Simulation summary

Within HSE06-D3(BJ)//r2SCAN+rVV10, the reaction [CH3S]* + Mo(CO)6 → [CH3S]Mo(CO)5* + CO at a full inhibitor layer of methanethiol (bound by MeSH + OH* → CH3S* + H2O; 4.5 per nm²), less one molecule per cell, on a-Al2O3 with a surface OH coverage of 7.2 per nm² (A = 1.11 nm² per cell) (remark: not checked against measurements; one patch of a glass that a learned potential made; the slab has a lower form) is found to have a reaction energy (from the separated reactants to the adsorbed products) of -0.48 eV and a reaction energy (from the separated reactants to the separated products) of -0.30 eV.